First-principles data

We ran PET-OMAD-S (machine-learned potential) on TaTi2Al4 in I4/mmm and found that its bulk modulus K is 118 GPa.
When NiCuSn in I4/mmm is calculated with PET-OMAD-S (machine-learned potential), the bulk modulus K is 129 GPa.
When La<sub>2</sub>ZnGa in Pmm2 is calculated with HSE, the bulk modulus K is 38 GPa.
We ran PET-OMAD-S (machine-learned potential) on Li<sub>4</sub>CaSb<sub>2</sub> in R-3m and found that its bulk modulus K is 32 GPa.